Simulation summary

1. FeCuZn3 (space group P21/m, monoclinic): DFT (r2SCAN) volume 12.9 Å³ per atom
2. CaCm2H8 (space group Immm, orthorhombic): DFT (r2SCAN) volume 10.2 Å³ per atom
3. Mg8Rh2Bi3 (space group Cmmm, orthorhombic): DFT (r2SCAN) volume 23.0 Å³ per atom
4. CsKAl2Cl8 (space group R-3, rhombohedral): r2SCAN+rVV10 volume 29.8 Å³ per atom